Formula, System, Theory, Quadrupole coupling eQVzz/h of ²³Na [MHz], Field-gradient asymmetry η, Net spin on the atom (in its Voronoi cell) [electrons], Net s spin on the atom (in its PAW sphere) [electrons], Net p spin on the atom (in its PAW sphere) [electrons]
wurtzite ZnO, "Na-Na pair (NaZn–NaZn), charge -1, spin 1/2, about Cs symmetry, nucleus: Na with 4 O at 2.14 to 2.27 Å, part of the defect, 2.27 Å from the atom with the most spin", HSE06, 5.38, 0.22, 0.006, -0.001, 0.002